Calculations on orthorhombic stannous sulfide [No. 62] with rev-vdW-DF2 yield a longest Sn bond length in the first coordination shell of 2.695 Å. Calculations on SnGe₂O₆ [No. 21] with DFT-PBE yield a longest Sn bond length in the first coordination shell of 1.949 Å. With rev-vdW-DF2, we obtain for SnGeO₂ [No. 36] (at 1 GPa) a longest Sn bond length in the first coordination shell of 2.453 Å and a volume change of -3.377 %. Calculations on Mg₁₄SnSb [No. 38] (+1.2% biaxial strain in the (001) plane) with DFT-PBEsol yield a longest Sn bond length in the first coordination shell of 3.439 Å and a lattice strain Δd/d_0 of the (001) planes of -0.909 %. With DFT-PBEsol, we obtain for Sn₂GeSi₃N₈ [No. 6] (+1.2% biaxial strain in the (001) plane) a longest Sn bond length in the first coordination shell of 2.054 Å and a lattice strain Δd/d_0 of the (001) planes of -0.926 %. With DFT-PBEsol, we obtain for SnGe [F222] (-2.4% biaxial strain in the (100) plane) a longest Sn bond length in the first coordination shell of 3.111 Å and a lattice strain Δd/d_0 of the (100) planes of 2.382 %. With DFT-PBEsol, we obtain for SnSiO₄ [No. 5] (+1.6% uniaxial strain along [010]) a longest Sn bond length in the first coordination shell of 1.945 Å and an average strain perpendicular to the loading direction of -0.585 %. With rev-vdW-DF2, we obtain for ZnSn₂GeO₄ [No. 8] (at 4 GPa) a longest Sn bond length in the first coordination shell of 2.335 Å and a volume change of -6.910 %.